tetragonal CaCdO₂ in #123
functional: PBE+D3
remark: doubtful: it includes the strain energy of another functional's geometry
mixing energy relative to CdO and CaO in the Fm3̄m structure: -5.493 meV/atom